crystal  space group  system  functional  remark  result
non-crystalline In–Ga–Zn oxide with [In]:[Ga]:[Zn] = 1:1:4  -  O atom (bonded to 2 In and 1 Zn; 3.04 Å from the defect) at an O vacancy holding one H (charge -1; as H on metal; the missing O was bonded to 1 In and 2 Zn; nearest metals Zn at 1.9 Å, Zn at 1.9 Å, In at 2.5 Å, Zn at 3.0 Å and Ga at 3.1 Å)  DFT-r2SCAN  not checked against measurements; a learned potential made the glass; metals trap two of the electrons, and in HSE06 such forms are almost never as stable as charge +1; includes a lasting rearrangement of the glass; without the cell's charged background, about 0.2 eV higher per unit of positive charge; with the core hole its sign may differ  initial-state O 1s binding energy relative to the average for oxygen in the defect-free film -0.13 eV; initial-state O 1s core-level shift (CLS) from the same atom's binding energy in the pristine structure 0.13 eV
gas-phase reaction Hf(CH3)2Cp2 + SiH(OSiH3)3 → Hf(Si(OSiH3)3)(CH3)2Cp + CpH  -  second reactant: a molecular model of a hydride; surface modeled: silica  ωB97X-D3(BJ)  -  ΔSr(T = 298 K, P = 1 bar) 42.8 J/(mol K); ZPE correction to ΔH_rxn -9.2 kJ/mol
Ag1 O1  P42/mmc, no. 131  relaxed using the r2SCAN functional  DFT-PBEsol  -  (ρ₀λ)_a, constant mean free path 21.4 ×10⁻¹⁶ Ω m²; ρ₀λ product along c (constant mean free path approximation) 12.4 ×10⁻¹⁶ Ω m²; ratio λ/⟨σ⟩ of mean free path to direction-averaged conductivity (constant λ) 17.2 ×10⁻¹⁶ Ω m²
gas-phase dissociative electron attachment e⁻ + TiMe3 → TiMe2⁻ + CH3  -  -  B2GP-PLYP-D3(BJ)//ωB97X-D3(BJ)  not checked against measurements  0 K thermochemical limit for the reaction 2.29 eV
the gas-phase reaction [AlH2(NH2)]2 → 2 AlH2(NH2)  -  -  a collision-limit estimate on PBE0-D3(BJ)  not checked against measurements  log10(k∞,max/s⁻¹) at 200 °C -7.4; log10(k∞,max/s⁻¹) at 300 °C -2.7; log10(k∞,max/s⁻¹) at 400 °C 0.5
α-cristobalite SiO2(101) at a single-silanol coverage of 4.9 groups/nm²  -  etch step (*CH2)SiF2(CH3) + H2O(g) → *CH3 + SiF2(CH3)(OH)(g) (H2O breaking the last Si-C back bond), simulation box with 1.63 nm² in-plane area  r2SCAN+rVV10  this method missed its lab check on barriers  activation energy from the adsorbed state 2.21 eV; E(TS) − E(separated reactants) 1.51 eV; reverse activation energy relative to the adsorbed products 2.68 eV
clean Ru(0001) surface  -  reaction [C5H6O2]H* + Ta(NMe2)5 → [C5H6O2]Ta(NMe2)4* + HNMe2 (Ta(NMe2)5 = pentakis(dimethylamido)tantalum) at a full inhibitor layer of acetylacetone (enol) (bound by Hacac → C5H7O2* + ½ H2; 2.5 per nm²), 1.57 nm² of surface per supercell  r2SCAN+rVV10  not checked against measurements; from a constrained structure, not a true saddle  apparent barrier (transition state vs. separated reactants) 0.03 eV; activation barrier from the adsorbed state 1.10 eV
amorphous organosilicate dielectric (SiCOH) averaging 0.33 methyl groups per silicon atom (simulated as Si30C10O55H30)  -  reaction Si-CH3 + H2O → Si-OH + CH4 of one molecule with one Si-CH3 bond, at one 1.83 Å bond picked as typical, with the attacked Si bonded to O at 1.61, O at 1.63, O at 1.65 and C at 1.83 Å, and the leaving C to 3 H and 1 Si at angles of 110°, 111° and 112° to the bond  r2SCAN+rVV10  this method missed its lab check on reaction energies; the glass is a bond-switching model  energy of reaction (referenced to the free gas and pristine glass, with the byproduct desorbed to the gas phase, negative when favorable) -1.11 eV
Mo5 Si3  I4/mcm, no. 140  v(Mo) defect, Wyckoff multiplicity 4, site symmetry -42m  DFT-r2SCAN  -  Ω_rel (supercell size: 128 sites) -7.2 Å3
non-crystalline In–Ga–Zn oxide with [In]:[Ga]:[Zn] = 5:1:3  -  O atom (bonded to 2 In and 2 Zn; 3.29 Å from the defect) at an O vacancy (charge +2; the missing O was bonded to 3 In and 1 Ga; nearest metals In at 2.3 Å, In at 2.3 Å, Ga at 2.5 Å, In at 2.6 Å and In at 3.4 Å)  LAK on r2SCAN geometries  such values missed their lab check; a learned potential made the glass  ¹⁷O C_Q -2.94 MHz
an interstitial O2 molecule in amorphous In-Ga-Zn oxide (In:Ga:Zn = 2:3:1)  -  mean over sites beside voids  DFT-r2SCAN  a learned potential made the glass; not checked against measurements, and a related check on crystals missed  effective correlation energy U_eff -0.16 eV
a-Al2O3 with an OH site density of 7.2 sites/nm²  -  reaction [C4H10O3Si]H* + MoO2Cl2 → [C4H10O3Si]MoO2Cl* + HCl at a full inhibitor layer of butyltrihydroxysilane (bound by Si(nBu)(OH)3 + OH* → SiC4H11O3* + H2O; 3.6 per nm²), less one molecule per cell,, 1.11 nm² of surface per supercell  rev-vdW-DF2//r2SCAN+rVV10  not checked against measurements; one patch of a glass that a learned potential made; the reference layer relaxed to a lower form; the separated products may be too high; the slab has a lower form  reaction energy including product desorption, relative to the separated reactants 0.19 eV